Calculated properties

PbSnSSe in P21/m, (010) surface, 4.2 Å film by HSE12s → calculated minimum direct band gap 2.041 eV
CdHgZnSe$_{3}$(010) surface in Cm, t$_{film}$ = 6.3 Å by HSE06 → calculated minimum direct band gap 2.109 eV
TaRuFeAl in F-43m by HISS → calculated minimum direct band gap 1.795 eV, directionally averaged hole effective mass (harmonic mean) 0.433 m₀
Sc$_{2}$TiO$_{5}$ in Cmcm by PBEsol → calculated minimum direct band gap 3.292 eV
Sn$_{2}$HgS$_{3}$(100) surface in I4/mmm, t$_{film}$ = 7.9 Å by HSE06 → calculated minimum direct band gap 1.926 eV
tsumgallite (HGaO$_{2}$), (010) surface, t$_{film}$ = 7.4 Å by TASK → calculated minimum direct band gap 4.395 eV [experimental value: HGaO2 (α, Pnma): optical gap 5.27 eV (direct allowed transition, sol-gel dip-coated film on quartz, UV-VIS absorption)]
Mg$_{3}$SSe$_{2}$(100) surface in Immm, t$_{film}$ = 3.8 Å by EV93 → calculated minimum direct band gap 2.335 eV
Sr3Al2O6 in I4/mmm, (101) surface, 7.4 Å film by HSE06 → calculated minimum direct band gap 4.417 eV [experimental value: bulk Sr3Al2O6 (Pa-3): band gap 6.3 eV]
InAlPAs in Cm, (010) surface, 4.1 Å film by HSE06 → calculated minimum direct band gap 2.835 eV
Ba$_{2}$TiSe$_{4}$(100) surface in I4/mmm, t$_{film}$ = 12.3 Å by optB88-vdW (remark: doubtful: the gap is so narrow that the bands may be crossed or inverted) → calculated minimum direct band gap 0.326 eV
KBiSSe(11-20) surface in R3m, t$_{film}$ = 6.2 Å by HSE06 → calculated minimum direct band gap 1.827 eV
beta-TeI, two-dimensional structure, number of layers: 1 by HISS → calculated minimum direct band gap 2.170 eV, directionally averaged hole effective mass (harmonic mean) 0.575 m₀ [experimental value: bulk TeI (α, P-1): optical gap 1.0 eV (powder, diffuse reflectance)]